With r2SCAN+rVV10, we obtain for an O vacancy close to the o-Hf0.5Zr0.5O2(100)/a-SiO2 heterointerface (1.8 Å into the amorphous SiO2 from interface 1, total charge 0, reaction: Si-Si + H2 → Si-H + H-Si) (remark: one path at one site in one model; the products have a lower arrangement; not checked against measurements) a backward barrier of 1.99 eV and a ΔE = E_final − E_initial of 0.36 eV.